DFT results

- GaIn6Zn (space group Amm2): r2SCAN energy above hull 95 meV/atom
- Na3Np2VN6 (space group C2/m): r2SCAN energy above hull 95 meV/atom
- La4PdN2 (space group Cmcm): r2SCAN energy above hull 77 meV/atom, states at Fermi level 0.43 per eV per atom, unenhanced Sommerfeld coefficient 7.07 mJ/(mol K²)
- SnRu3Ta2 (space group Pmmm): r2SCAN energy above hull 95 meV/atom, cohesive energy 6.65 eV/atom, states at Fermi level 0.65 per eV per atom, unenhanced Sommerfeld coefficient 9.18 mJ/(mol K²), density 13.58 g/cm³, formation energy with spin-orbit coupling -0.306 eV/atom
- PtSr6As2N (space group P21/c): r2SCAN+rVV10 energy above hull 84 meV/atom, cohesive energy 3.89 eV/atom, density 4.99 g/cm³, formation energy with spin-orbit coupling -1.000 eV/atom
- Ce3LaB24 (space group P4/mmm): r2SCAN energy above hull 0.0 meV/atom, states at Fermi level 0.15 per eV per atom, unenhanced Sommerfeld coefficient 9.8 mJ/(mol K²)
- Pt9Co2Cr (space group P4/mmm): r2SCAN energy above hull 3 meV/atom
- Ir2MnHf3 (space group P4/mmm): r2SCAN energy above hull 72 meV/atom
- AcLi2RbI6 (space group R-3): r2SCAN+rVV10 energy above hull 74 meV/atom
- SnPuCuS3 (space group P21/m): r2SCAN energy above hull 48 meV/atom
- Ta6ScCl18 (space group R-3): r2SCAN energy above hull 0.0 meV/atom, cohesive energy 4.69 eV/atom, density 4.70 g/cm³, formation energy with spin-orbit coupling -1.687 eV/atom
- C31H24N9O (space group P1): r2SCAN+rVV10 energy above hull 322 meV/atom, cohesive energy 5.15 eV/atom, density 1.35 g/cm³